Simulation summary

Crystal	Space group	System	Method	Remark	Result	expt.
Sn3GeO8	C2/m	-2.4% strain along [010], no Poisson relaxation	PBE	-	electron effective mass m* 0.20 mₑ	-
AuGaSeTe	R3m	-	PBE+D3(BJ)	-	DOS within ~0.2 eV of E_F 0.620 states/eV per atom; average electron speed at the Fermi level 4.765 10⁵ m/s	-
2H-CuGaO2	P63/mmc	+0.8% biaxial strain in the (0001) plane	MACE-MPA-0+D3(BJ) (machine-learned potential)	-	softest optical mode frequency at q = 0 (negative if unstable) 45.83 cm⁻¹	-
YGaO3	R-3	R-3-ordered, unlike-pair fraction 43%	optB88-vdW	doubtful: it includes the strain energy of another functional's geometry	energy relative to the R32 ordering with 71% unlike pairs 30.36 meV/atom	-
AgBiO2	P21/m	-	r²SCAN	doubtful: it includes the strain energy of another functional's geometry	ΔE (vs. P4mm phase) -219.7 meV/atom	-
Ga3PSb2	Imm2	same cell size and shape as Ga3PAs2	PBEsol	-	bulk modulus K 117 GPa	-
PbSi5N8	R-3m	+3% isotropic strain within the (0001) plane	PET-OMat-S (machine-learned potential)	-	energy relative to the unstrained structure 29.98 meV/atom; mean biaxial stress (tension positive) 15.72 GPa	-
zirconium titanate	Cm	uniaxial [010] strain of -1.6%	PBEsol	doubtful	electron effective mass m* 3.79 mₑ	-
B2NP	P3m1	+2% uniaxial strain along [0001]	PET-OMat-S (machine-learned potential)	without LO-TO splitting	top zone-centre optical mode 888 cm⁻¹	-
RbNaH2O2	Pm	+2% isotropic strain within the (001) plane	PBE0	-	theoretical smallest direct gap 4.835 eV	-
HfSi3C2Ge2	P3m1	-	SCAN	-	DOS within ~0.2 eV of E_F 0.255 states/eV per atom	-
ZnTlInO4	R3m	-	PBE	-	bulk modulus K 122 GPa	-
zinc tin nitride	R3m	-	SevenNet-0+D3(BJ) (machine-learned potential)	-	E_form -0.01 eV per atom	-
Pb2AsTaO6	Fm-3m	-	SevenNet-l3i5 (machine-learned potential)	without LO-TO splitting	top zone-centre optical mode 790 cm⁻¹	-
alpha-SnO	P4/nmm	-3.6% biaxial strain in the (001) plane	PBE+D3(BJ)	-	DOS within ~0.2 eV of E_F 0.077 states/eV per atom; mean biaxial stress (tension positive) -6.837 GPa	-
germanium oxide	R32	-	PBE	-	theoretical smallest direct gap 3.136 eV	GeO2 (rutile, P42/mnm): band gap 4.6 eV